At the SevenNet-0 (machine-learned potential) level, the (10-10) facet of La-Ir-Ni-Zn compound La3IrNi2Zn3 [P-62m] (slab thickness = 18.5 Å) shows a surface energy σ of 0.80 J/m². According to DFT-r2SCAN, the (010) facet of barium silver fluoride (BaAgF6) [C2/m] (slab thickness = 3.8 Å) has a surface energy σ of 0.25 J/m². According to PET-OMat-S (machine-learned potential), the (100) facet of Ni-Ag-Al compound NiAg2Al4 [I4mm] (slab thickness = 5.7 Å) (remark: doubtful: the cells may differ in a second way, such as a distortion that only some of them made, so their differences needn't come from the stated change) has a surface energy σ of 0.86 J/m². According to SevenNet-l3i5 (machine-learned potential), the (010) surface of Sc5BiTe4 [Immm] (8.8 Å film) has a surface energy σ of 0.31 J/m². At the r2SCAN+D3(BJ)-ATM+SOC level, the (10-10) facet of lanthanum rhodium aluminum germanide (La3RhAl3Ge2) [P-62m] (slab thickness = 12.5 Å) (remark: doubtful: it includes the strain energy of another functional's geometry) shows a surface energy σ of 1.14 J/m². According to rev-vdW-DF2, the (110) facet of Hf-Ta-Ni compound Hf2TaNi [P4/mmm] (slab thickness = 13.2 Å) (remark: doubtful: it includes the strain energy of another functional's geometry) has a surface energy σ of 2.10 J/m². At the r2SCAN+SOC level, the (100) facet of calcium palladium germanide (Ca2Pd2Ge) [C2/c] (slab thickness = 9.4 Å) (remark: doubtful: it includes the strain energy of another functional's geometry) shows a surface energy σ of 0.93 J/m². At the DFT-HSE06 level, the (11-20) facet of barium strontium platinum germanide (BaSrPtGe) [R3m] (slab thickness = 4.4 Å) (remark: doubtful: it includes the strain energy of another functional's geometry) shows a surface energy σ of 0.56 J/m².